Computed values

formula, case, functional, remark, result
amorphous SiO2 with 4.1 OH per 100 Å² of surface, "reaction O-H* + MoO2Cl2 → O-MoO2Cl* + HCl at a full inhibitor layer of methanesulfonic acid (bound by MeSO3H + OH* → CH3SO3* + H2O; 3.4 per nm²), less one molecule per cell,, cell footprint 1.45 nm²", r2SCAN+rVV10, not checked against measurements; one patch of a glass that a learned potential made; the slab has a lower form, ΔE‡ relative to the separated reactants 0.23 eV; activation energy from the adsorbed state 0.95 eV; ΔE_r for forming the adsorbed products from the non-interacting reactants 0.22 eV; reaction energy from the separated reactants to the separated products -0.06 eV
Ru(0001) (clean surface), "reaction Hf(NMe2)4 → Hf(NMe2)3* + NMe2* (Hf(NMe2)4 = tetrakis(dimethylamido)hafnium) at a full inhibitor layer of CF3COOH (bound by CF3COOH → C2O2F3* + ½ H2; 6.3 per nm²), cell footprint 1.57 nm²", rev-vdW-DF2//r2SCAN+rVV10, "not checked against measurements; from a constrained structure, not a true saddle; its electronic state is in doubt; the inhibitors move aside, over an unknown barrier", "ΔE‡ relative to the separated reactants 5.87 eV; ΔE_TS = E_TS(with inhibitor) − E_TS(without inhibitor), best site on each surface 8.43 eV"
"hydrogenated amorphous silicon nitride (a-SiN:H, 20 at.% H, Si44N62H26 supercell)", "reaction Si-N + H2 → Si-H + H-N of one molecule with one Si-N bond, scission of a representative 1.71 Å bond, with 4 N around the attacked silicon and 3 Si around the leaving nitrogen, whose other bonds lie 117° and 126° from it", PBE0-D3(BJ) on r2SCAN+rVV10 geometries, "barely checked against measurements; the glass is a bond-switching model; probably about 0.2 eV too low, to judge by coupled cluster on molecules; the attacked bond doesn't fully break", ΔE‡ (relative to the separated gas molecule and glass) 2.47 eV; energy barrier relative to the most stable pre-reaction complex at the bond 2.44 eV
amorphous Si3N4 with 4.3 NH2 and 4.3 NH per nm², "reaction RuO4 → RuO4* (in which the surface's Si-N bond parts), 1.16 nm² cell", rev-vdW-DF2//r2SCAN+rVV10, r2SCAN+rVV10 missed its lab check on barriers; an unconfirmed saddle; its edge-sharing tetrahedra may be unusually reactive; one patch of a glass that a learned potential made; the slab has a lower form, ΔE‡ relative to the separated reactants 0.33 eV